## one Cl atom on suspended 1H-WS₂ monolayer with a closest-spaced top–bottom pair of S vacancies, at the penetration transition state
r2SCAN+rVV10 results
remark: bonds of the sheet break open; within the noise
harmonic wavenumber of the guest with the sheet held still (3rd highest mode): 24 cm-1

## amorphous In-Ga-Zn-O (In:Ga:Zn = 3:2:1), O atom (bonded to 2 In and 1 Zn; to 2 In, 1 Ga and 1 Zn without the defect; 3.72 Å from the defect) at an O vacancy (charge +2; the missing O was bonded to 2 In, 1 Ga and 1 Zn; nearest metals Ga at 2.0 Å, In at 2.1 Å, Zn at 2.2 Å, In at 2.2 Å and In at 3.4 Å)
LAK on r2SCAN geometries results
remark: such values missed their lab check; a learned potential made the glass
quadrupole coupling C_Q of ¹⁷O: 3.06 MHz

## HfZrO₄ (space group Pc), La_Hf defect, overall spin moment 1 μB when the defect charge is 0, 0 μB when it is -1
r2SCAN + one-dimensional multiphonon theory with HSE06 coupling results
remark: the same atoms are lower as another defect; the host also self-traps holes; from an extrapolated curve; such values missed their lab check badly, and real capture can be far faster
direct multiphonon capture cross-section at 300 K (hole capture at charge -1): 4.3e-15 cm²

## w-AlN, nearest-neighbor Hf_Al–V_Al pair, charge 0, spin 1, about Cs symmetry, nucleus: Hf with 5 N at 1.95 to 2.60 Å, part of the defect, 4.3 Å from the atom with the most spin
PBEsol on HSE06 geometries results
net spin on the atom (in its Voronoi cell): 0.010 electrons

## an extra Ge atom in organosilicate glass (SiCOH) with one methyl group to three Si, charge +1, mean over cells' lowest sites
DFT (r2SCAN) results
remark: this method missed its lab check; the glass is a bond-switching model
distance from Ge to its nearest atom: 2.14 Å

## anatase (TiO₂), Cr_Ti defect, overall spin moment 1 μB when the defect charge is +1, 2 μB when it is 0
DD-r2SCAN results
remark: such values missed their lab check
vertical emission energy if radiative (electron capture at charge +1): 1.42 eV
vertical photoionization energy (electron release from charge 0): 3.69 eV

## La on Ta's site in amorphous Ta75Si25, mean over sites
DFT (r2SCAN) results
remark: not checked against measurements; a learned potential made the glass; only 1 site gave a value; sites were chosen for an easy hop of the host's atom
barrier to hop into a neighbouring Ta vacancy: 0.14 eV

## wurtzite ZnO (space group P63mc), B on O's site, charge +3, B relaxed off the site, like an interstitial beside a vacancy, no free-carrier scattering, 1e20 defects/cm³, averaged over directions
PBEsol (partly with r2SCAN force constants) + T-matrix and Boltzmann transport results
remark: the same calculation in r2SCAN missed its lab check on dopants that give free carriers; the defect's scattering is probably a little low; from a small supercell, whose images affect the defect strongly; the force constants are rough
reduction of the lattice thermal conductivity at 300 K: 61 %
added thermal resistivity at 300 K: 33 m K/kW

## gas-phase reaction RuCp2 + Si(NH2)(OSiH3)3 → Ru(NH2)Cp + Si(OSiH3)3(cyclo[CHCHCHCHCH]), second reactant: a molecular model of an amino group on oxide; surface modeled: silicon oxynitride
transition-state theory with Eckart tunneling on ωB97M-V//ωB97X-D3(BJ) results
remark: not checked against measurements; another of the model's groups binds in the highest saddle, which may lie too low
log10 of the rate constant in cm³ molecule⁻¹ s⁻¹ (100 °C, high-pressure limit): -55.4
log10 of the rate constant in cm³ molecule⁻¹ s⁻¹ (200 °C, high-pressure limit): -46.1
log10 of the rate constant in cm³ molecule⁻¹ s⁻¹ (300 °C, high-pressure limit): -41.0
log10 of the rate constant in cm³ molecule⁻¹ s⁻¹ (400 °C, high-pressure limit): -37.4

## TaN(001)/a-Al₂O₃/TaN(001) MIM structure with 4.8 added oxygen atoms per nm², Al atom (bonded to 5 O at 1.75 to 1.99 Å; bonded to the added O; 3.8 Å into the amorphous Al2O3 from the electrode's outer plane) at interstitial O (2.0 Å into the amorphous Al2O3 from the electrode's outer plane) in a stack
DFT (r2SCAN) results
remark: one small model of the interface; the stack has a lower, rebuilt form; includes a wider rearrangement of the stack; atoms move off their sites
Bader charge of Al (ground state): 2.60 e
gain of electrons on the atom with a core hole (in the bands within about 1 eV of the Fermi level): 0.00

## reaction Cu(Me-amd)* → Cu* + Me-amd* on Al-terminated θ-CuAl2(001) precovered with 16.4 H per nm², 1.46 nm² cell, Me-amd: N,N'-dimethylacetamidinate
harmonic transition-state theory on RPBE//rev-vdW-DF2 results
remark: the saddle has no imaginary mode on a rigid slab; the surface itself rearranges; the layer rearranges into a higher form than its reference, and a lower one may exist; the search may have missed a lower arrangement of the layer; may include a further rebuilding of the surface; may be too fast, as any rise to the separated fragments isn't counted
log10 of the reaction probability per collision from the gas (300 °C, if the layer doesn't block it): 0.0

## AlF₃, Al recoil, α-AlF₃, 6-fold F-coordinated knock-on atom, 176-atom supercell, 0 K, kick direction about 3° from [0001], 52° from the nearest bond, impact parameter 1.4 Å to the F atom 1.1 Å ahead, a single 9.09 eV recoil event
RPBE on r2SCAN geometries results
remark: not checked against measurements
energy stored in the relaxed damage: 4.81 eV

## TiN (space group Fm3̄m), V_N–P complex, P coordinated by 6 Ti, vacancy formation energy included, P referenced to P2 gas and removed N to elemental N
r2SCAN+rVV10 on rescaled r2SCAN geometries results
remark: not checked against measurements
solution energy (without zero-point energy): 3.53 eV
solution energy (with zero-point energy from r2SCAN): 3.59 eV

## adlayer of PtCp on Pt(111), 1.69 nm² surface supercell
rev-vdW-DF2 results
remark: not checked against measurements; lies above a mixture of thinner and denser layers in rev-vdW-DF2
mean formation energy per adsorbate (1.8 per nm², against Pt(s), CH4(g) and H2(g)): 5.20 eV
mean formation energy per adsorbate (3.0 per nm², against Pt(s), CH4(g) and H2(g)): 5.37 eV

## (2×2)-O_fcc/Ir(111) at θ_O = 0.25, C atom (bonded to 2 H and 2 C; one of 5 alike) of intact adsorbed (1,5-cyclooctadiene)(ethylcyclopentadienyl)iridium, coverage 0.98 × 10¹⁴ cm⁻²
r2SCAN+rVV10 results
bond length C-H: 1.09 Å
shortest bond length C-C: 1.52 Å
longest bond length C-C: 1.53 Å
height above the adsorbate-free surface's top heavy atom: 5.5 Å

## clean GaAs(001) with the β2(2×4) reconstruction, neutral O atom on As's site, surface cell area 2.55 nm²
r2SCAN+rVV10 results
remark: this method missed its lab check; includes a rearrangement of the surface; the dopant has lost some of that site's bonds
segregation energy from the seventh atomic layer to the top atomic layer (negative if favourable): -0.49 eV
segregation energy from the seventh atomic layer to the third atomic layer (a fourfold site) (negative if favourable): -0.54 eV
segregation energy from the seventh atomic layer to the third atomic layer (a threefold site next to one anion) (negative if favourable): -1.25 eV
segregation energy from the seventh atomic layer to the fifth atomic layer (negative if favourable): -0.31 eV

## amorphous In-Ga-Zn-O (In:Ga:Zn = 10:1:1), O atom (bonded to 3 In and 1 Ga; 3.13 Å from the defect) at interstitial H (charge -1; as H on metal; nearest metals In at 1.9 Å, In at 2.2 Å, Ga at 2.9 Å, Zn at 2.9 Å and In at 3.1 Å)
DFT (r2SCAN) results
remark: such values missed their lab check; a learned potential made the glass; usually not the lowest form at this charge
quadrupole coupling C_Q of ¹⁷O: -3.75 MHz
field-gradient asymmetry η: 0.70

## monoclinic HfO2 (space group P21/c), La on Hf's site next to interstitial Li, charge +1, spin 1/2, about C1 symmetry, nucleus: La with 7 O at 2.23 to 2.47 Å, part of the defect, 4.44 Å from the atom with the most spin
hybrid DFT (HSE06) results
remark: the isotropic part lacks core polarization
principal ¹³⁹La hyperfine value (smallest in size): 43.1 MHz
principal ¹³⁹La hyperfine value (middle in size): 43.5 MHz
principal ¹³⁹La hyperfine value (largest in size): 105 MHz

## bilayer of GaSe-type GaInS2 (S-Ga-In-S from the bottom) on GaSe in AbbA AbbA stacking, stacking order: bottom → top, anions: uppercase, in-plane lattices: strained to match
rev-vdW-DF2 results
remark: not checked against measurements
electrostatic potential step (vacuum above minus below): -297.4 mV

## gas-phase dissociation SbH2(NHtBu) → SbH(NHtBu) + H
r2SCAN-D4//ωB97X-D3(BJ) results
remark: not checked against measurements
bond dissociation energy at 0 K: 2.55 eV

## amorphous In2O3, In atom (with a share of the trapped electrons; neighbours O at 2.10, 2.18 and 2.26 Å; nearest metal In at 2.85 Å; 2.63 Å from the defect) at interstitial H (charge -1; as a hydroxyl; nearest metals In at 2.6 Å, In at 2.7 Å, In at 2.8 Å, In at 3.5 Å and In at 3.6 Å)
HSE06 on r2SCAN geometries results
remark: such values missed their lab check, which had only other elements; a learned potential made the glass; the structure isn't a minimum in HSE06; it may ionize in a larger cell; metals trap two of the electrons, and in HSE06 such forms are almost never as stable as charge +1; includes a lasting rearrangement of the glass
quadrupole coupling C_Q of ¹¹⁵In: -316 MHz
field-gradient asymmetry η: 0.82

## β-Si₃N₄ (0001) surface without adsorbates, C atom (bonded to 3 H and N; one of 8 alike) of intact adsorbed Zr(NMe2)4, coverage 0.67 × 10¹⁴ cm⁻²
r2SCAN ΔSCF on r2SCAN+rVV10 geometries results
remark: its lab check passed, but had no case like this; the surface is metastable, as it has a lower form; partly dissociated, with a bond stretched by over 18%
core-level C 1s binding energy (from the vacuum level of the adsorbate-free surface, calibrated to one measured line): 291.27 eV

## monoclinic ZrO₂ (space group P2₁/c), Ag_Zr defect, overall spin moment 1 μB when the defect charge is -2, 0 μB when it is -3
hybrid DFT (HSE06) results
remark: such barriers missed their lab check, and real ones can be far lower
classical capture barrier from the configuration-coordinate curves (electron capture at charge -2): 0.41 eV
Marcus capture barrier (electron capture at charge -2): 0.37 eV

## a free-standing (0001) film of 7 cation layers cut from wurtzite (P63mc) GaN, 2×2 cell, with 3 × (OH⁻ added on the positive face and H⁺ added on the negative face), doped with 1 Al for Ga per 35 Å² cell, dopants in the middle layers
r2SCAN+rVV10 results
remark: not checked against measurements
mean change on doping in the bond vectors of cation layer 7 (counted from the polarization's positive face): 0.00 Å

## surface-hydroxylated bixbyite-structured Y₂O₃(111) bearing 3.1 bridge-bonded OH per nm², O atom (in C2H3O2; bonded to C, and to 2 Y of the surface) of reacted acetic acid (split into C2H3O2 (on Y) and H (on O)), coverage 0.52 × 10¹⁴ cm⁻²
r2SCAN ΔSCF on r2SCAN+rVV10 geometries results
remark: not checked against measurements; other products may be lower
core-level O 1s binding-energy shift (relative to O bonded to C in gaseous AcOH): -2.30 eV
initial-state part of the O 1s shift (relative to O bonded to C in gaseous AcOH): -0.54 eV
final-state (screening) part of the O 1s shift (relative to O bonded to C in gaseous AcOH): -1.76 eV

## alpha-quartz SiO₂ (space group P3₂21), nearest-neighbor Ge_Si–Zr_Si pair, overall spin moment 0 μB when the defect charge is 0, 1 μB when it is -1
DD-r2SCAN results
remark: the same atoms are lower as another defect; the pair isn't bound at some charges
mass-weighted displacement ΔQ between the charge states (0/-1): 9.44 amu^½ Å
largest displacement of an atom between the charge states (0/-1): 0.83 Å

## O vacancy plus S close to the interface between Al₂O₃ and the cation-terminated (001) face of In₀.₅Ga₀.₅As, 0.1 Å into the In₀.₅Ga₀.₅As from interface 1, its upper cation-terminated (001) face against Al₂O₃
HISS results
remark: one site in one model; includes a wider rearrangement of the stack; not checked against measurements
binding energy (positive if bound) relative to a free S atom (charge 0 before and after): 3.58 eV
binding energy (positive if bound) relative to a free S atom (Fermi level at the VBM of In0.5Ga0.5As): 3.58 eV
binding energy (positive if bound) relative to a free S atom (Fermi level at mid-gap of In0.5Ga0.5As): 3.58 eV
binding energy (positive if bound) relative to a free S atom (Fermi level at the CBM of In0.5Ga0.5As): 3.58 eV

## nitrided SiO2 on 4H-SiC(11-20), N atom (bonded to 1 C at 1.56 Å and 2 Si at 1.77 to 1.80 Å; bonded to the added C; 1.1 Å into the 4H-SiC from the interface) at C on Si's site (charge 0; 2.3 Å into the 4H-SiC from the interface) in a stack
PBEsol ΔSCF on HSE06 geometries results
remark: atoms' shifts narrowly missed their lab check; one small model of the interface
core-level N 1s binding-energy shift (relative to the same atom without the defect): 0.37 eV
initial-state part of the N 1s shift (relative to the same atom without the defect): 0.54 eV
final-state (screening) part of the N 1s shift (relative to the same atom without the defect): -0.17 eV

## B on Si's site with added H near the interface of pseudomorphic Si0.75Ge0.25 on Si(001), located in Si, interface 1 at a distance of 3.4 Å
hybrid DFT (HSE06) results
remark: one site in one model; not checked against measurements
binding energy (positive if bound) relative to interstitial H 6.8 Å into the Si (Fermi level at the VBM of Si0.75Ge0.25): 0.88 eV
binding energy (positive if bound) relative to interstitial H 6.8 Å into the Si (Fermi level at mid-gap of Si0.75Ge0.25): 0.88 eV
binding energy (positive if bound) relative to interstitial H 6.8 Å into the Si (Fermi level at the CBM of Si0.75Ge0.25): 0.08 eV

## H interstitial in amorphous In-W-O (In:W = 5:1), mean value over the sites
DFT (r2SCAN) results
remark: a learned potential made the glass; not checked against measurements; the RPA puts such levels lower in energy; single trapped electrons weren't searched, and may be lower in hybrids
transition level below conduction band (+1/-1): -0.52 eV
transition level below conduction band (+1/-1, after any downhill hop at each charge): -0.52 eV
transition level below conduction band (+1/-1, counting only the hydride at -1): -0.88 eV

## Au at the fcc Cu Σ17(410)[001] symmetric tilt grain boundary, solute swapped for a Cu atom 1.1 Å from the plane of the boundary, one per 0.79 nm² of boundary area
DFT (r2SCAN) results
remark: this method missed its lab check
segregation energy from a substitutional site in bulk Cu (negative if bound): -0.18 eV

## bare W(110), O atom (bonded to N, and to W of the surface) of intact adsorbed N2O, coverage 0.88 per nm²
r2SCAN+rVV10 results
remark: at best metastable, as a reacted form is lower
bond length O-N: 1.44 Å
bond length O-W (to the surface): 2.01 Å
height above the adsorbate-free surface's top heavy atom: 2.0 Å